We ran HSE06 ΔSCF on r2SCAN+rVV10 geometries on a C atom (in C4H11NSi; bonded to 3 H and N; one of 2 alike) of the adsorbed product of the step O-SiMe2(NMe2)* + H → O-SiMe(NMe2)(CH2)* + H2 (earlier: SiMe2(NMe2)2 binds at O-H and loses NMe2 as HNMe2) on SiO2(101) (α-cristobalite, single SiOH: 4.9 nm⁻²) (surface coverage 0.61 nm⁻²) (remark: its lab check passed, but had no case like this; the product may have lower forms) and found that its C 1s XPS binding energy referred to the vacuum level of the surface before adsorption and calibrated to a single measured peak is 291.23 eV.